| compound | space group | case | theory | remark | computed band-gap energy [eV] |
|---|---|---|---|---|---|
| ordered RbAl0.25Ga0.75Si0.5Ge0.5 | Imm2 | +0.8% uniaxial strain parallel to [001] | HSE06 hybrid DFT | doubtful: the k-mesh, or the interpolation on it, may be too coarse | 0.60 |